DFT results

* a-HfO2 with a surface OH coverage of 6.7 per nm², reaction O-H* + HfCp2Cl2 → O-Hf(C5H5)Cl2* + CpH (HfCp2Cl2 = dichlorobis(cyclopentadienyl)hafnium) at a full inhibitor layer of acetic acid (bound by AcOH + OH* → C2H3O2* + H2O; 6.7 per nm²), less one molecule per cell,, 1.19 nm² cell, gas at 10 Pa: transition-state theory on rev-vdW-DF2//r²SCAN+rVV10 (remark: not checked against measurements; a surface atom is drawn up, over an unknown barrier; from a constrained structure, not a true saddle; one patch of a glass that a learned potential made; the true top may be higher; with estimated vibrations) log10 of the net rate per site in s⁻¹, ignoring competing reactions (150 °C) -14.5, log10 of the net rate per site in s⁻¹, ignoring competing reactions (250 °C) -12.1, log10 of the net rate per site in s⁻¹, ignoring competing reactions (350 °C) -10.5
* clean (0001) surface of ruthenium, reaction HfCl4 → HfCl3* + Cl* at a full inhibitor layer of trimethoxy(propyl)silane (bound by Si(nPr)(OMe)3 → SiC6H15O3* + ½ H2; 1.9 per nm²), less one molecule per cell,, 1.57 nm² cell, gas at 10 Pa: transition-state theory on optB88-vdW//r²SCAN+rVV10 (remark: not checked against measurements; the product can fall back, so it assumes a further step that takes 1 s; with estimated vibrations) log10 of the net rate per site in s⁻¹, ignoring competing reactions (150 °C) -3.5, log10 of the net rate per site in s⁻¹, ignoring competing reactions (250 °C) -2.7, log10 of the net rate per site in s⁻¹, ignoring competing reactions (350 °C) -2.2
* a-Al2O3 with a surface OH coverage of 7.2 per nm², reaction C3H7Cl2Si* + H2 → C3H8Cl2Si + H* at a full inhibitor layer of trichloro(propyl)silane (bound by Si(nPr)Cl3 + H* → SiC3H7Cl2* + HCl; 2.7 per nm²), 1.11 nm² cell, gas at 10 Pa: transition-state theory on ωB97M-V//r²SCAN+rVV10 (remark: r2SCAN+rVV10 missed its lab check on layers' densities and losses; a higher saddle may lie on the way; one patch of a glass that a learned potential made; other bonds change too; the loss may only thin the layer; the slab has a lower form) log10 of the net rate per site in s⁻¹, ignoring competing reactions (150 °C) -22.5, log10 of the net rate per site in s⁻¹, ignoring competing reactions (250 °C) -17.7, log10 of the net rate per site in s⁻¹, ignoring competing reactions (350 °C) -14.5, log10 of the net rate per site in s⁻¹, ignoring competing reactions (450 °C) -12.2
* a-TiO2 with a surface OH coverage of 4.1 per nm², reaction O-H* + MoO2Cl2 → O-MoOCl2(OH)*, 1.46 nm² cell, gas at 10 Pa: transition-state theory on ωB97M-V//r²SCAN+rVV10 (remark: r2SCAN+rVV10 missed its lab check on sticking probabilities; a lower path may exist; one patch of a glass that a learned potential made; the product can fall back, so it assumes a further step that takes 1 s; with estimated vibrations) log10 of the net rate per site in s⁻¹, ignoring competing reactions (150 °C) -3.4, log10 of the net rate per site in s⁻¹, ignoring competing reactions (250 °C) -3.3, log10 of the net rate per site in s⁻¹, ignoring competing reactions (350 °C) -5.0, log10 of the net rate per site in s⁻¹, ignoring competing reactions (450 °C) -6.2
* a-SiO2 with a surface OH coverage of 4.1 per nm², reaction O-H* + Hf(MeCp)2Me(OMe) → O-Hf(MeCp)2(OMe)* + CH4 (Hf(MeCp)2Me(OMe) = methoxo(methyl)bis(methylcyclopentadienyl)hafnium) at a full inhibitor layer of trimethoxy(propyl)silane (bound by Si(nPr)(OMe)3 + H* → SiC5H13O2* + CH4O; 2.8 per nm²), 1.45 nm² cell, gas at 10 Pa: transition-state theory on optB88-vdW//r²SCAN+rVV10 (remark: not checked against measurements; a structure isn't fully relaxed; from a constrained structure, not a true saddle; one patch of a glass that a learned potential made; the final products' energy is unknown; the slab has a lower form; with estimated vibrations) log10 of the net rate per site in s⁻¹, ignoring competing reactions (150 °C) -42.7, log10 of the net rate per site in s⁻¹, ignoring competing reactions (250 °C) -35.2, log10 of the net rate per site in s⁻¹, ignoring competing reactions (350 °C) -30.2
* amorphous MoO3 with 4.1 OH per nm² (a model of molybdenum's native oxide), reaction O-[C6H11]* + MoCl5 → O-MoCl4* + [C6H11]Cl at a full inhibitor layer of 3-hexyne (bound by hexyne + H* → C6H11*; 2.7 per nm²), less one molecule per cell,, 1.46 nm² cell, gas at 10 Pa: transition-state theory on optB88-vdW//r²SCAN+rVV10 (remark: not checked against measurements; a structure isn't fully relaxed; from a constrained structure, not a true saddle; one patch of a glass that a learned potential made; with estimated vibrations) log10 of the net rate per site in s⁻¹, ignoring competing reactions (250 °C) -11.6, log10 of the net rate per site in s⁻¹, ignoring competing reactions (400 °C) -9.4, log10 of the net rate per site in s⁻¹, ignoring competing reactions (550 °C) -8.0
* clean (111) surface of copper, reaction Ru(EtCp)2 → Ru(EtCp)* + EtCp* (Ru(EtCp)2 = bis(ethylcyclopentadienyl)ruthenium) at a full inhibitor layer of butylamine (bound by BuNH2 → C4H10N* + ½ H2; 6.1 per nm²), 1.48 nm² cell, gas at 10 Pa: transition-state theory on rev-vdW-DF2//r²SCAN+rVV10 (remark: not checked against measurements; a surface atom is drawn up, over an unknown barrier; from a constrained structure, not a true saddle; its electronic state is in doubt; the final products' energy is unknown; with estimated vibrations) log10 of the net rate per site in s⁻¹, ignoring competing reactions (150 °C) -47.5, log10 of the net rate per site in s⁻¹, ignoring competing reactions (250 °C) -38.5, log10 of the net rate per site in s⁻¹, ignoring competing reactions (350 °C) -32.4
* a-Si3N4 slab terminated by NH2 (4.3 nm⁻²) and NH (4.3 nm⁻²), reaction N-H* + Ru(tmm)(CO)3 → N-Ru(CO)3(tmm·H)* (Ru(tmm)(CO)3 = tricarbonyl(trimethylenemethane)ruthenium) at a full inhibitor layer of butanal (bound by butanal → C4H8O*; 0.9 per nm²), 1.16 nm² cell, gas at 10 Pa: transition-state theory on optB88-vdW//r²SCAN+rVV10 (remark: not checked against measurements; from a constrained structure, not a true saddle; its edge-sharing tetrahedra may be unusually reactive; one patch of a glass that a learned potential made; the product can fall back, so it assumes a further step that takes 1 s; the slab has a lower form; the true top may be higher; with estimated vibrations) log10 of the net rate per site in s⁻¹, ignoring competing reactions (150 °C) -7.6, log10 of the net rate per site in s⁻¹, ignoring competing reactions (250 °C) -8.7, log10 of the net rate per site in s⁻¹, ignoring competing reactions (350 °C) -9.5
* bare W(110), reaction HfCpCl3 → C5H4Cl3Hf* + H* (by C-H scission; HfCpCl3 = trichloro(cyclopentadienyl)hafnium) at a full inhibitor layer of aniline (bound by aniline → C6H6N* + ½ H2; 2.0 per nm²), 1.48 nm² cell, gas at 10 Pa: transition-state theory on optB88-vdW//r²SCAN+rVV10 (remark: not checked against measurements; assumes that the H is carried off; with estimated vibrations) log10 of the net rate per site in s⁻¹, ignoring competing reactions (150 °C) 1.4, log10 of the net rate per site in s⁻¹, ignoring competing reactions (250 °C) 0.8, log10 of the net rate per site in s⁻¹, ignoring competing reactions (350 °C) 0.4
* clean (110) surface of molybdenum, reaction [C4H9S]* + MoOF4 → F* + [C4H9S]MoOF3* at a full inhibitor layer of butanethiol (bound by BuSH → C4H9S* + ½ H2; 5.9 per nm²), 1.54 nm² cell, gas at 10 Pa: transition-state theory on rev-vdW-DF2//r²SCAN+rVV10 (remark: not checked against measurements; from a constrained structure, not a true saddle; the adsorbed precursor is ionized, so this holds only at about one per cell; the product can fall back, so it assumes a further step that takes 1 s; the top may be a constrained point on the way into the layer; with estimated vibrations) log10 of the net rate per site in s⁻¹, ignoring competing reactions (250 °C) -11.2, log10 of the net rate per site in s⁻¹, ignoring competing reactions (400 °C) -11.7, log10 of the net rate per site in s⁻¹, ignoring competing reactions (550 °C) -12.0
* clean (0001) surface of cobalt, reaction MoCl5 → MoCl4* + Cl* at a full inhibitor layer of (dimethylamino)trimethylsilane (bound by SiMe3(NMe2) → SiC5H14N* + ½ H2; 2.0 per nm²), less one molecule per cell,, 1.47 nm² cell, gas at 10 Pa: transition-state theory on r²SCAN+rVV10 (remark: not checked against measurements; the product can fall back, so it assumes a further step that takes 1 s; with estimated vibrations) log10 of the net rate per site in s⁻¹, ignoring competing reactions (250 °C) -0.2, log10 of the net rate per site in s⁻¹, ignoring competing reactions (400 °C) -0.2, log10 of the net rate per site in s⁻¹, ignoring competing reactions (550 °C) -0.1
* Cu2O(100) with 5.6 bridging OH per 100 Å² (model for the native oxide on copper), reaction O-H* + RuCp2 → O-Ru(C5H5)* + CpH (RuCp2 = bis(cyclopentadienyl)ruthenium), 1.43 nm² cell, gas at 10 Pa: transition-state theory on rev-vdW-DF2//r²SCAN+rVV10 (remark: this method missed its lab check on sticking probabilities; with estimated vibrations) log10 of the net rate per site in s⁻¹, ignoring competing reactions (150 °C) -15.3, log10 of the net rate per site in s⁻¹, ignoring competing reactions (250 °C) -12.3, log10 of the net rate per site in s⁻¹, ignoring competing reactions (350 °C) -10.3, log10 of the net rate per site in s⁻¹, ignoring competing reactions (450 °C) -8.8
* clean TiN(100) surface, reaction MeSO3H → O3SMe* + H* (by O-H scission, with the H going to the surface's N; MeSO3H = methanesulfonic acid), 1.16 nm² cell, gas at 10 Pa: transition-state theory on optB88-vdW//r²SCAN+rVV10 (remark: r2SCAN+rVV10 missed its lab check on sticking probabilities; its electronic state is in doubt; no saddle was found; the product can fall back, so it assumes a further step that takes 1 s) log10 of the net rate per site in s⁻¹, ignoring competing reactions (150 °C) 4.4, log10 of the net rate per site in s⁻¹, ignoring competing reactions (250 °C) 4.4, log10 of the net rate per site in s⁻¹, ignoring competing reactions (350 °C) 4.0, log10 of the net rate per site in s⁻¹, ignoring competing reactions (450 °C) 1.7
* hydroxylated monoclinic ZrO2(-111), with 4.5 bridging OH per nm², reaction MoCl5 → MoCl4* + Cl* at a full inhibitor layer of acetic acid (bound by AcOH + OH* → C2H3O2* + H2O; 4.5 per nm²), 1.33 nm² cell, gas at 10 Pa: transition-state theory on optB88-vdW//r²SCAN+rVV10 (remark: not checked against measurements; a higher saddle may lie on the way; a surface atom is drawn up, over an unknown barrier; an unconfirmed saddle; other bonds change too; the product can fall back, so it assumes a further step that takes 1 s; with estimated vibrations) log10 of the net rate per site in s⁻¹, ignoring competing reactions (250 °C) -4.4, log10 of the net rate per site in s⁻¹, ignoring competing reactions (400 °C) -4.3, log10 of the net rate per site in s⁻¹, ignoring competing reactions (550 °C) -5.8